First-principles data

YLa5Sb6(010) surface in C2/m, 20.4 Å thick film by r2SCAN+SOC => theoretical VBM–CBM gap 0.00 eV
NiMgN(110) surface in P4/mmm, 6.6 Å thick film by PBEsol+SOC (remark: doubtful) => magnetic moment per atom 0.04 μB per atom
InGaSe2 in P-6m2, Br substituting for Se (site 2 of 4), 1 in 24 by LDA (remark: doubtful: it includes the strain energy of another functional's geometry) => energy of substitution 0.57 eV
Zn4P6N12O in I-43m, Sb(Zn) center, on 1 of 8 sublattice sites by PBEsol => theoretical widest band gap in the vicinity of the Fermi level 2.397 eV, theoretical energy gap between occupied and unoccupied states 0.000 eV
Mo2CeCSi2 in P4/mmm, neutral V(Si) center, 24-atom supercell by HSE06 => density of states N(E) averaged over approximately E_F ± 0.4 eV 0.514 states/eV per atom
Al7As3Sb4 in R3m, neutral Sb(As) center (site 3 of 3), relative to the pure elements, supercell of 42 atoms by PBEsol+D3(BJ) (remark: doubtful: it includes the strain energy of another functional's geometry) => defect formation enthalpy ΔH_f 0.39 eV
Al2Ru in I4/mmm, Pb(Ru) center, 11.1% Pb-doped by HSE06 (remark: doubtful: the moment doesn't fit the electron count, so bands are partly filled on this k-mesh) => theoretical energy gap between occupied and unoccupied states 0.000 eV, net μ_spin per cell 1.757 μB, largest atomic spin magnetic moment 0.349 μB
Mo2NbTa(010) surface in Cmm2, 4.6 Å thick film by BEEF-vdW => density of states N(E) averaged over approximately E_F ± 0.2 eV 1.231 states/eV per atom
SnPbS2(010) surface in C2/m, 16.4 Å thick film by PBEsol (remark: doubtful: the cells may differ in a second way, such as a distortion that only some of them made, so their differences needn't come from the stated change) => surface formation energy 0.36 J m⁻²
Tl2ZrF6 in P-3m1, In substituting for Tl, 1 in 6 by LAK (remark: doubtful: it includes the strain energy of another functional's geometry) => energy of substitution 0.37 eV
M-type lutetium tantalate in C2/c, Au(Ta) center, on 1 of 4 sublattice sites by HSE06 => unit-cell parameter a 6.846 Å, lattice parameter b 10.80 Å, c-axis lattice parameter 5.021 Å, average nearest-neighbor distance at the 4-coordinate dopant site 1.975 Å, change in average atomic volume 0.260 %
AuMg2Ba in R3m by r2SCAN+D3(BJ)-ATM => density of states N(E) averaged over approximately E_F ± 0.4 eV 0.680 states/eV per atom
Zn3AuIr2 in Cmmm, neutral Zn(Ir) center, 24-atom supercell by r2SCAN => density of states N(E) averaged over approximately E_F ± 0.4 eV 0.266 states/eV per atom
pyrite-type tin dioxide, Zn(Sn) center, on 1 of 16 sublattice sites by r2SCAN => energy of substitution 5.01 eV
ZnAu3(11-20) surface in P-6m2, 8.7 Å thick film by HSE06 (remark: doubtful: it includes the strain energy of another functional's geometry) => surface formation energy 0.89 J m⁻²
Hg3SeTe2 in Imm2 by r2SCANh (remark: doubtful) => theoretical energy gap between occupied and unoccupied states 0.177 eV
NiPt3Co2(0001) surface in P-3m1, 19.3 Å thick film by r2SCAN => work function Φ 4.88 eV
Ga5InSb6 in P1, Zn(In) center, on 1 of 4 sublattice sites by HSE06 (remark: doubtful) => energy of substitution 0.29 eV
cubic BaZrO3 in Pm-3m, Br substituting for O, 1 in 24 by DSH (remark: doubtful) => net μ_spin per cell 1 μB
AgIrMoW, slab cut parallel to the (001) plane, about 10 Å thick, orientation given in the ordered crystal's axes, with niobium in place of the outermost molybdenum by HSE06 => theoretical VBM–CBM gap 0.00 eV
PtMo3S4Te4 in R3m by PBEsol => average volume per atom 21.7 Å3/atom
sodium carbide(010) surface in Immm, 10.8 Å thick film by HSE12 => E_vac − E_CBM 1.35 eV
NbTlBa2O6 in R-3, neutral H(i) center, relative to the pure elements, supercell of 30 atoms by PBEsol => defect formation enthalpy ΔH_f 0.64 eV
beta-B2O3 in Cmc21, P substituting for O (3-fold site), 1 in 18 by PBEsol (remark: doubtful: the cell isn't fully relaxed) => theoretical widest band gap in the vicinity of the Fermi level 4.504 eV, theoretical energy gap between occupied and unoccupied states 1.061 eV [experiment: undoped B2O3 (phase not stated): band gap = 9.0 eV]
Hf2NbCN2 in I4mm, (110) surface, 11.2 Å film by r2SCAN => work function Φ 2.73 eV
Zn6Cu2Mn(100) surface in C2/m, 10.5 Å thick film by HSE06 (remark: not the ground state) => work function Φ 3.91 eV
Al3ZnCu4 in Pmma, neutral V(Zn) center, relative to the pure elements, supercell of 32 atoms by rMS-RPBEl (remark: doubtful: it includes the strain energy of another functional's geometry) => defect formation enthalpy ΔH_f 0.89 eV
Ga2Co3Mn in Cmmm by r2SCAN => theoretical VBM–CBM gap 0.00 eV
MoTiSe3Te in P3m1, S(Se) center (site 2 of 3), on 1 of 12 sublattice sites by vdW-DF3-opt2 => density of states N(E) averaged over approximately E_F ± 0.4 eV 0.379 states/eV per atom
Ni5Pt6Mo in Cmmm, neutral Pt(Ni) center (site 3 of 3), 36-atom supercell by HSEsol => density of states N(E) averaged over approximately E_F ± 0.4 eV 0.414 states/eV per atom, electron spin polarization in an energy window around E_F -14.29 %, net μ_spin per cell 16.54 μB, largest atomic spin magnetic moment 1.363 μB
AgAl7 in R-3m by r2SCAN => density of states N(E) averaged over approximately E_F ± 0.2 eV 0.347 states/eV per atom
Cd3PbSe2Te2(010) surface in Amm2, 15.1 Å thick film by HSE06 => theoretical VBM–CBM gap 2.05 eV